## orthorhombic Li10Mg3Zn7N10 (C222), (510) face
r²SCAN results
E_vac − E_VBM: 3.89 eV

## monoclinic TaVO4 (P2/c), (11-1) face
r2SCAN+rVV10 results
E_vac − E_VBM: 5.02 eV

## monoclinic KAlGeO4 (P2_1), (001) face
r²SCAN results
E_vac − E_VBM: 5.49 eV

## triclinic VO[BO2F(OH)] (P-1), (10-1) face
r2SCAN+U+rVV10 results
E_vac − E_VBM: 8.42 eV

## manganotapiolite (manganese tantalate), (110) face
r²SCAN results
E_vac − E_VBM: 5.94 eV

## La2CrRuO6 (P21/c), (112) surface
r²SCAN results
E_vac − E_VBM: 4.33 eV

## triclinic ScGa3O6 (P-1), (100) face
r²SCAN results
E_vac − E_VBM: 6.91 eV

## orthorhombic samarium dioxycarbonate (Pbcn), (100) face
r²SCAN results
remark: 4f levels left out
E_vac − E_VBM: 7.32 eV

## WO3 (Pnma), (010) surface
r²SCAN results
E_vac − E_VBM: 9.01 eV

## rhombohedral Al3BC3 (R3c), (11-20) face
r²SCAN results
E_vac − E_VBM: 4.73 eV

## orthorhombic BiSbS3 (Pnma), (100) face
r2SCAN+rVV10 results
E_vac − E_VBM: 5.81 eV

## monoclinic sodium antimonite (C2/c), (010) face
r²SCAN results
E_vac − E_VBM: 4.64 eV